Computed values

At the r2SCAN+rVV10 level, fluorinated MgO(111) with 13.1 bridging F atoms per nm², in which 3.3 O atoms per nm² are then each replaced by 2 F (cell area 0.92 nm²) (remark: a rebuilt layer, which a real surface needn't reach; from a provisional projection) shows a mean F-Mg ICOHP (added F bonded to 4 Mg, with at least one of those over 0.6 Å above it) of -1.04 eV and a mean F-Mg bond order ICOBI (added F bonded to 4 Mg, with at least one of those over 0.6 Å above it) of 0.08.